DFT results

We ran DFT (r2SCAN) on AgAl(0 0 1) [I4$_1$/amd] (film 8.4 angstroms in thickness) and found that its electron work function is 4.54 eV.
When a sheet of NbWS2Se2 [Pm] (2 layers) is calculated with DFT-PBEsol, the electron work function is 5.60 eV.
We ran DFT-PBE on BaNiS$_2$(1 0 0) [P4/nmm] (film 6.5 angstroms in thickness) and found that its electron work function is 3.84 eV.
We ran vdW-DF-cx on RuPt(11$\bar{2}$0) [P$\bar{6}$m2] (film 8.2 angstroms in thickness) and found that its electron work function is 5.16 eV.
We ran DFT-PBEsol on InAl$_4$Sb$_5$(11$\bar{2}$0) [R3m] (film 6.6 angstroms in thickness) (remark: doubtful) and found that its electron work function is 4.87 eV.
We ran DFT (r2SCAN) on a sheet of WMoO6 [Amm2] (2 layers) (remark: doubtful) and found that its electron work function is 8.03 eV.
When a sheet of HfSeTe [P3m1] (2 monolayers) is calculated with vdW-DF-C09 (remark: doubtful), the electron work function is 4.96 eV.
When the (110) surface of TiNbRuAl2 [I4mm] (8.7 Å film) is calculated with DFT (LDA), the electron work function is 4.14 eV.
We ran DFT-PBE on ScZr$_2$C$_3$(0 0 1) [I4/mmm] (film 20.8 angstroms in thickness) and found that its electron work function is 4.49 eV.
We ran DFT-PBEsol on a (111) film of Ag$_3$In (around 10 angstroms thick, outermost indium swapped out for gold) and found that its electron work function is 4.80 eV.
When the (100) surface of ZnTeO4 [Pnma] (4.9 Å film) is calculated with DFT-PBE, the electron work function is 6.00 eV.
When a (0001) film of Mn$_3$Ir (around 8 Å in thickness) is calculated with DFT-PBE, the electron work function is 4.96 eV.
Measurements on ZrN (Fm-3m) find a work function of 3.9 eV. We ran DFT (LDA) on the (10$\bar{1}$0) surface of ZrN (zirconium mononitride) [P6$_3$/mmc] (film 10.9 angstroms in thickness) and found that its electron work function is 3.60 eV.
When the (11-20) surface of V2CO [R-3m] (4.4 Å film) is calculated with DFT-PBE, the electron work function is 3.97 eV.
When NiAg$_3$(1 1 1) [Pm$\bar{3}$m] (film 11.3 angstroms in thickness) is calculated with DFT-PBE, the electron work function is 4.65 eV.
We ran RPBE on a (100) film of Pt$_2$GeSi (about 7 Å thick, orientation given in the ordered crystal's axes, with tantalum in place of the outermost germanium) and found that its electron work function is 4.25 eV.
We ran DFT (LDA) on NiAs-type chromium monoantimonide(10$\bar{1}$0) [P6$_3$/mmc] (film 10.3 angstroms in thickness) and found that its electron work function is 4.99 eV.
When a (001) film of Au$_3$Ag$_2$ (t$_{film}$ ≈ 7 Å, surface ∥ parent {110}_cubic, outermost Ag → Cd) is calculated with DFT-PBEsol (remark: doubtful), the electron work function is 4.08 eV.
We ran DFT-PBEsol on Nb$_2$CN(11$\bar{2}$0) [P$\bar{6}$m2] (film 8.9 angstroms in thickness) and found that its electron work function is 4.03 eV.
When ε-dititanium nitride(0 0 1) (film 6.1 angstroms in thickness) is calculated with DFT (r2SCAN), the electron work function is 3.07 eV.
When the (100) surface of Co2NiSi6 [I4/mmm] (3.8 Å film) is calculated with r2SCAN+rVV10, the electron work function is 4.84 eV.
We ran DFT (LDA) on a sheet of α-TiCl3 [R-3] (1 layer) and found that its electron work function is 5.27 eV.
When a (100) film of WMoGe$_2$Si$_2$ (about 8 Å thick, orientation given in the ordered crystal's axes, with tin in place of the outermost germanium) is calculated with DFT (LDA), the electron work function is 4.48 eV.
Measurements on HfSi2 (Cmcm) find a work function of 4.51 eV (298 K). We ran DFT-PBE on C49 hafnium disilicide(1 1 0) (film 10.7 angstroms in thickness) and found that its electron work function is 3.21 eV.
As measured, Ag (Fm-3m) has a work function of 4.52 eV. When hcp elemental silver(0001) [P6$_3$/mmc] (film 11.8 angstroms in thickness) is calculated with DFT (r2SCAN), the electron work function is 4.45 eV.
We ran revPBE on a (10-10) film of RuAl$_2$ (slab thickness ca. 15 Å, Miller indices {211} referred to the underlying cubic lattice) and found that its electron work function is 4.03 eV.
Experimentally, TiSi2 (Fddd) has a work function of 4 eV. We ran DFT (LDA) on the (100) surface of C54 TiSi2 [Fddd] (4.8 Å film) and found that its electron work function is 4.08 eV.
When a sheet of MoReS$_3$Se [Pmn2$_1$] (1L) is calculated with DFT (LDA) (remark: doubtful), the electron work function is 4.47 eV.
We ran DFT-PBEsol on Ta$_2$WMo$_2$(0 1 0) [Fmmm] (film 6.9 angstroms in thickness) and found that its electron work function is 4.84 eV.
We ran AM05 on L1₁-ordered PtCu(11$\bar{2}$0) (film 9.6 angstroms in thickness) and found that its electron work function is 4.88 eV.
When L10 FeNi(1 1 0) [P4/mmm] (film 3.5 angstroms in thickness) is calculated with DFT-PBEsol, the electron work function is 4.78 eV.
As measured, TiB2 (P6/mmm) has a work function of 4.1 eV (298 K). We ran DFT (LDA) on AlB2-type titanium diboride(11$\bar{2}$0) [P6/mmm] (film 6.0 angstroms in thickness) and found that its electron work function is 4.73 eV.